Simulation summary

compound & symmetry & system & method & result \\
\hline
NiAs2 & - & (111) film, about 10 Å thick, with Sb for the outermost As & DFT (PBEsol) & average nearest-neighbor distance 2.503 Å; thickness excluding van der Waals radii 8.889 Å; minimum distance d$_{min}$ from a substitution site to any atom in the rest of the slab 2.642 Å \\
hexagonal niobium phosphide (11$\bar{2}$0) & #187 & 4.9 Å thick layer & r2SCAN meta-GGA & average nearest-neighbor distance 2.500 Å; separation of the film's two opposite outermost atomic planes 3.619 Å; minimum nearest-neighbour distance 2.481 Å \\